First-principles data

## delafossite CuLaO2
DFT-PBEsol results
remark: doubtful
hole effective mass (harmonic mean over directions): 1.940 m₀

## InAl2PAs2 (space group I-4m2)
DFT-PBEsol results
hole effective mass (harmonic mean over directions): 0.202 m₀
Hill shear modulus: 35.71 GPa
Young's modulus (Voigt–Reuss–Hill average): 91.73 GPa
elastic constant C11: 127.3 GPa
elastic constant C12: 32.35 GPa

## PbTiO3 (space group P4mm), 8 GPa
DFT (LDA) results
hole effective mass (harmonic mean over directions): 0.412 m₀

## ordered Al0.25Ga0.75N (space group P-43m)
DFT-PBEsol results
hole effective mass (harmonic mean over directions): 0.467 m₀
Hill shear modulus: 108.0 GPa
Young's modulus (Voigt–Reuss–Hill average): 272.7 GPa
elastic constant C11: 274.2 GPa
elastic constant C12: 149.8 GPa

## MgRh2O4 (space group Fd-3m), same cell size and shape as MgAl2O4
DFT-PBEsol results
remark: doubtful
hole effective mass (harmonic mean over directions): 3.696 m₀

## KCdBi (space group P4/nmm)
mBJ results
remark: doubtful: the gap is so narrow that the bands may be inverted
hole effective mass (harmonic mean over directions): 0.213 m₀

## TiSiC2 (space group R3m)
DFT-PBEsol results
hole effective mass (harmonic mean over directions): 1.358 m₀
Hill shear modulus: 63.93 GPa
Young's modulus (Voigt–Reuss–Hill average): 172.4 GPa
elastic constant C11: 349.7 GPa
elastic constant C12: 113.7 GPa

## Na3As-type Na3Sb, biaxially strained by +1% in the (0001) plane
DFT (r2SCAN) results
hole effective mass (harmonic mean over directions): 0.347 m₀
total energy per atom referenced to zero strain: 0.817 meV atom⁻¹
mean in-plane stress σ∥ (positive = tensile): 0.523 GPa